MoS3, sheet, +1.5% uniaxial strain along a shortest lattice vector, other dimensions held by hybrid DFT (HSE06) (remark: doubtful: the cells may differ in a second way, such as a distortion that only some of them made, so their differences needn't come from the stated change) -> E$_{vac}$ − E$_{CBM}$ 5.16 eV
ordered W$_{0.5}$Mo$_{0.5}$Se$_2$, nanosheet by DFT-PBEsol -> E$_{vac}$ − E$_{CBM}$ 3.69 eV
ordered WSe$_{0.5}$Te$_{1.5}$, nanosheet, +3% uniaxial strain in its plane, at right angles to a shortest lattice vector by DFT-PBE (remark: doubtful) -> E$_{vac}$ − E$_{CBM}$ 3.65 eV
ordered InSe$_{0.5}$S$_{0.5}$, nanosheet, +1% biaxial strain in its plane by PBE+D4 (remark: doubtful) -> E$_{vac}$ − E$_{CBM}$ 4.46 eV